Simulation summary

| formula | functional | remark | result |
|---|---|---|---|
| monoclinic XeF3(010) on tetragonal HgCdTe2(100) [zincblende (110)] | r2SCAN+rVV10 | - | W_sep 0.42 J/m²; shortest interatomic distance across the interface 1.99 Å; interface dipole 2.21 eV |
| tetragonal CuAl2(110) on tetragonal FeF2(101) | r2SCAN+rVV10 | this method failed a lab check: work of separation | W_sep 0.88 J/m² |
| hexagonal MoS2(0001) on tetragonal SnO2(101) | r2SCAN+rVV10 | - | W_sep 0.45 J/m²; shortest interatomic distance across the interface 2.88 Å; interface dipole -0.57 eV |
| tetragonal TiAl(110) on hexagonal NbB2(10-11) | r2SCAN+rVV10 | - | W_sep 3.37 J/m²; shortest interatomic distance across the interface 2.19 Å; contact potential difference Φ(TiAl) − Φ(NbB2) -0.19 eV |
| P63/mmc BN(0001) on R-3m AgInO2(01-12) | r2SCAN+rVV10 | - | W_sep 0.48 J/m²; shortest interatomic distance across the interface 1.58 Å; interface dipole 0.16 eV |
| Pnma ZrPtGe(001) on P-3m1 SrMg2As2(0001) | r2SCAN+rVV10 | this method failed a lab check: work of separation | W_sep 1.69 J/m² |
| cubic GaAs(100) on tetragonal Cu2CdGeSe4(001) | r2SCAN+rVV10 | - | W_sep 1.21 J/m²; shortest interatomic distance across the interface 2.34 Å; interface dipole 0.59 eV |
| Pt(111) on ZnTiO3(10−14) (ilmenite structure) | r2SCAN+rVV10 | this method failed a lab check: a work of adhesion's change between two substrates | W_sep 1.21 J/m²; work of adhesion (capped at twice the metal surface energy) 1.21 J/m²; contact angle θ 115 degrees |
| Pb(111) on Al-ended Ti2AlN(0001) (211 MAX structure) | r2SCAN+rVV10 | - | W_sep 1.33 J/m²; work of adhesion (capped at twice the metal surface energy) 0.93 J/m²; contact angle θ 0 degrees; interface distance d_int 2.56 Å |
| cubic ErSb(100) on tetragonal WSi2(001) | r2SCAN+rVV10 | - | W_sep 1.62 J/m²; shortest interatomic distance across the interface 2.66 Å; contact potential difference Φ(ErSb) − Φ(WSi2) -0.45 eV |
| hexagonal NbB2(10-11) on cubic Rb2Te(110) | r2SCAN+rVV10 | this method failed a lab check: work of separation | W_sep 0.74 J/m² |
| cubic GaSb(110) on chalcopyrite AgGaTe2(110) | r2SCAN+rVV10 | - | W_sep 1.02 J/m²; shortest interatomic distance across the interface 2.64 Å; interface dipole -0.09 eV |